Simulation summary

SnTiBa2O6 (No. 123) (+4.5% [110] uniaxial strain, lateral dimensions fixed) was studied in RPBE, where its calculated band gap equals 1.67 eV.
Within SevenNet-l3i5 (machine-learned potential), B2 AuMn (No. 221) (+1.5% isotropic strain within the (111) plane) is found to have an energy relative to the unstrained cell of 4.457 meV/atom and a mean in-plane stress, positive in tension of 2.845 GPa.
Within GGA-PBE, Ta5Al2C3 (R-3m) (-2% biaxial strain in the (0001) plane) is found to have a lattice constant a of 3.038 Å, a lattice constant c of 50.54 Å, a density of 12.27 g/cm³, a mean distance to the nearest neighbour of 2.314 Å, a shortest distance from Ta to its first shell of neighbours of 2.168 Å and a longest distance from Ta to its first shell of neighbours of 2.203 Å.
Sn4SSe5Te2 (No. 156) (+2% isotropic strain within the (0001) plane) was studied in PBE+D3(BJ) (remark: doubtful), where its energy relative to the unstrained cell equals 4.966 meV/atom.
Within r²SCAN, Zr2HfO6 (No. 164) is found to have a calculated band gap of 4.04 eV.
GaIn2AlO6 (No. 146) was studied in MACE-MPA-0+D3(BJ) (machine-learned potential) (remark: without LO-TO splitting), where its highest zone-center phonon equals 646 cm-1.
Within LDA+SOC, Ge2SbGaTe5 (P3m1) (+3% biaxial strain in the (0001) plane) (remark: doubtful) is found to have a density of states within about 0.2 eV of the Fermi level of 0.253 states/eV per atom.
Within GGA-PBEsol, Y3AlSc2N6 (No. 10) is found to have a volume of 12.3 Å³/atom.
MnZn3 (Pm-3m) was studied in GGA-PBEsol (remark: not the ground state), where its elastic Debye temperature equals 384.6 K.
Ti2NdCsO6 (No. 123) was studied in GGA-PBE (remark: doubtful), where its calculated band gap equals 0.73 eV.
VTi4CN4 (No. 71) (-0.8% isotropic strain within the (001) plane) was studied in r²SCAN, where its longest distance from N to its first shell of neighbours equals 2.146 Å and its strain normal to the (001) plane equals 0.487 %.
Cd5Hg2SeTe6 (Imm2) (+1% biaxial strain in the (001) plane) was studied in GGA-PBE, where its energy relative to the unstrained cell equals 0.740 meV/atom and its mean in-plane stress, positive in tension equals 0.348 GPa.
Within r²SCAN, OsCrO6 (No. 127) (-1% isotropic strain within the (001) plane) is found to have a volume of 11.7 Å³/atom.
Ga4Te2SeS (P3m1) (-1.2% biaxial strain in the (0001) plane) was studied in PBEsol+D3(BJ), where its energy relative to the unstrained cell equals 2.408 meV/atom and its mean in-plane stress, positive in tension equals -1.239 GPa.
Within rev-vdW-DF2, Ge2As2Te5 (No. 164) (+1.5% strain applied along the [11-20] axis) is found to have an energy relative to the unstrained cell of 1.305 meV/atom and a uniaxial stress, positive in tension of 1.027 GPa.
Ni2PtCo (No. 99) was studied in vdW-DF, where its density of states within about 0.2 eV of the Fermi level equals 1.323 states/eV per atom, its mean Fermi velocity equals 2.753 10⁵ m/s, its spin polarisation near the Fermi level equals -70.17 % and its largest spin moment on one atom equals 1.757 μB.
BN (Fmm2) (+2.4% uniaxial strain along [100]) was studied in r2SCAN+rVV10, where its hole mass (harmonic mean over directions) equals 0.931 m_e, its energy relative to the unstrained cell equals 13.27 meV/atom and its uniaxial stress, positive in tension equals 20.01 GPa.
Al3Ga3N4As2 (P3m1) was studied in PET-MAD-S 1.6 (machine-learned potential), where its bulk modulus equals 128 GPa.
Within GGA-PBE, CuLuSrS3 (No. 63) ((001) in-plane biaxial strain of +3%, no out-of-plane cell relaxation) is found to have an energy relative to the unstrained cell of 15.77 meV/atom and a mean in-plane stress, positive in tension of 3.856 GPa.
Ni2PdCo3 (No. 156) was studied in MACE-MPA-0 (machine-learned potential), where its formation energy equals 0.07 eV/atom.
In2GaSbAs2 (P3m1) was studied in r²SCAN, where its bulk modulus equals 55 GPa.
Within DFT-LDA, AlInP2 (No. 156) is found to have a shear modulus (Hill average) of 38.46 GPa, a Young's modulus (Hill average) of 98.96 GPa, an elastic constant C11 of 131.9 GPa, an elastic constant C12 of 54.43 GPa and an elastic constant C13 of 40.92 GPa.
AlB5N6 (No. 187) was studied in DFT-LDA, where its calculated smallest direct gap equals 2.564 eV.
Within GGA-PBEsol, Pb3Zn (No. 139) is found to have a calculated band gap of 0.00 eV.